Calculated properties

encounter complex in the gas-phase protolytic reaction of MoO2Br2 with CH3CH2OH yielding MoO2(CH3CH2O)Br and HBr, singlet state
functional: PW6B95-D3(BJ)//ωB97X-D3(BJ)
remark: not checked against measurements
H − H(separated reactants) at 298 K: -43.8 kJ/mol

product complex of the gas-phase ligand exchange MnCp2 + AlCl3 → MnCpCl + AlCpCl2, sextet
functional: r2SCAN-D4//ωB97X-D3(BJ) (ωB97X-V for some structures)
remark: not checked against measurements; a ground state's spin is unsure
H − H(separated reactants) at 298 K: -123.5 kJ/mol

product complex of the gas-phase ligand exchange Ru(CH2CHCH2)2(cod) + BH3 → RuH(CH2CHCH2)(cod) + BH2CH2CHCH2, singlet; cod: 1,5-cyclooctadiene
functional: PBE0-D3(BJ)//ωB97X-D3(BJ)
remark: not checked against measurements
H − H(separated reactants) at 298 K: -112.9 kJ/mol

the product complex of the gas-phase ligand exchange Sn(CH3)2Cl2 + Al(CH3)3 → Sn(CH3)3Cl + Al(CH3)2Cl, singlet
functional: PBE0-D3(BJ)//ωB97X-D3(BJ)
remark: not checked against measurements
H − H(separated reactants) at 298 K: -128.7 kJ/mol

SnCl4·HN(CH3)2 adduct preceding gas-phase protolysis to Sn(N(CH3)2)Cl3 and HCl, singlet state
functional: ωB97M-V//ωB97X-D3(BJ)
remark: not checked against measurements
H − H(separated reactants) at 298 K: -80.7 kJ/mol

an intermediate of the gas-phase ligand exchange BBr3 + TiCl4 → BBr2Cl + TiBrCl3, singlet, with both the old and the new bonds
functional: PBE0-D3(BJ)//ωB97X-D3(BJ)
remark: not checked against measurements
H − H(separated reactants) at 298 K: 9.9 kJ/mol

reactant-complex minimum on the gas-phase potential energy surface for Si(OCH3)3(CH2CH2CH3) + cyclo[NHSiH2NHSiH2] → Si(OCH3)2(CH2CH2CH3)(NHSiH2NHSiH2OCH3), singlet; second reactant: a molecular model of a silazane ring of two Si; surface modeled: silicon nitride
functional: r2SCAN-D4//ωB97X-D3(BJ)
remark: not checked against measurements; a structure keeps a stray imaginary mode
H − H(separated reactants) at 298 K: -29.5 kJ/mol

reactant complex of the gas-phase abstraction Ru(dmbd)(CO)3 + O → Ru(CH3C(CH2)C(CH2)CH2)(CO)3 + OH, triplet; dmbd: 2,3-dimethylbutadiene
functional: PBE0-D3(BJ)//ωB97X-D3(BJ)
remark: not checked against measurements
H − H(separated reactants) at 298 K: -97.4 kJ/mol

reactant complex of the gas-phase oxidative addition Ru(dmbd)(CO)2 + HF → RuH(dmbd)F(CO)2, singlet; dmbd: 2,3-dimethylbutadiene
functional: PBE0-D3(BJ)//ωB97X-D3(BJ)
remark: not checked against measurements
H − H(separated reactants) at 298 K: -22.5 kJ/mol

product complex of the gas-phase protolysis Ru(C2H5)Cp(CO)2 + CH3CH2OH → Ru(CH3CH2O)(C2H5)(CO)2 + CpH, singlet state
functional: PBE0-D3(BJ)//ωB97X-D3(BJ)
remark: not checked against measurements
H − H(separated reactants) at 298 K: 102.9 kJ/mol

product complex of the gas-phase reaction Si(CH3)3(NHSi(CH3)3) + Si(NH2)(OSiH3)3 → Si(CH3)3(NH2) + Si(CH3)3(NHSi(OSiH3)3), singlet; second reactant: a molecular model of an amino group on oxide; surface modeled: silicon oxynitride
functional: ωB97M-V//ωB97X-D3(BJ)
remark: not checked against measurements
H − H(separated reactants) at 298 K: -39.8 kJ/mol

encounter complex in the gas-phase protolytic reaction of Pt(OH)F5 with H2O yielding Pt(OH)2F4 and HF, 2S+1 = 3
functional: PW6B95-D3(BJ)//ωB97X-D3(BJ)
remark: not checked against measurements; strong spin-orbit coupling is left out
H − H(separated reactants) at 298 K: -47.8 kJ/mol